{"compound": "first intermediate in the aqueous oxidation of the Si-H bond of SiF3-H by H2O2 with NH3", "system": "3 further explicit waters, etchant at 1 mol/L, its parts already together, multistep oxidation; at this point: adduct", "method": "ωB97M-V/SMD//B3LYP-D4", "Si-H Wiberg bond order (bond to the leaving group)": 0.83, "partial charge on the central Si from IAO population analysis [e]": 1.75, "charge of the departing H atom in the intrinsic atomic orbital basis [e]": -0.25, "Si-O WBO (newly formed bond)": 0.63}
{"compound": "second transition state in the aqueous cleavage of the Si-H bond of SiF3-H by water (helped by NH3)", "system": "3 further explicit waters, etchant at 1 mol/L, associative path; at this point: Si-O forms", "method": "ωB97M-V/SMD//B3LYP-D4", "Si-H Wiberg bond order (bond to the leaving group)": 0.79, "partial charge on the central Si from IAO population analysis [e]": 1.75, "charge of the departing H atom in the intrinsic atomic orbital basis [e]": -0.29, "Si-O Wiberg bond order (forming bond)": 0.07}
{"compound": "fifth transition state in the aqueous oxidation of the Si-H bond of SiH(NH2)2-H (a cluster model of hydrogen-rich nitride or polysilazane) by H2O2", "system": "3 further explicit waters, etchant at 1 mol/L, multistep oxidation; at this point: H-O forms, Si-H breaks and O-O breaks", "method": "ωB97M-V/SMD//B3LYP-D4", "remark": "probably too high, as this functional overestimates saddles with a long O-O bond", "Si-H Wiberg bond order (bond to the leaving group)": 0.54, "partial charge on the central Si from IAO population analysis [e]": 1.36, "charge of the departing H atom in the intrinsic atomic orbital basis [e]": -0.17}